Calculated properties

r²SCAN+rVV10 gives antifluorite Be$_2$Si a mean atomic volume of 12.3 Å³/atom.
HSE06 predicts that trigonal ThCuAsSe (No. 164) has a calculated E$_{gap}$ of 1.35 eV.
r²SCAN gives orthorhombic HfCrAs (No. 62) a maximum local magnetic moment of 2.78 μB, a J$_s$ of 0.00 T, a Fermi-level spin polarization magnitude of 0.00 % and an energy by which FM order is favored over the best competing order of -208.2 meV per magnetic atom.
r²SCAN predicts that trigonal CaSn$_2$Se$_4$F$_2$ (No. 164) has a calculated density of 4.94 g/cc, a ΔE vs. competing phases of 78 meV per atom and a cohesive energy of 3.90 eV atom⁻¹.
r²SCAN gives trigonal Lu$_3$MgZrN$_5$ (No. 156) a net spin moment of 0.00 μ_B/atom.
r²SCAN gives trigonal ordered Mg$_{0.6}$Zn$_{0.4}$O (No. 156) a mean atomic volume of 10.3 Å³/atom.
r²SCAN+rVV10 predicts that orthorhombic ordered AlSb$_{0.8}$P$_{0.2}$ (No. 36) has a net spin moment of 0.00 μ_B/atom.
r²SCAN+rVV10 gives CoAgAs (P21/c) a net spin moment of 0.06 μ_B/atom.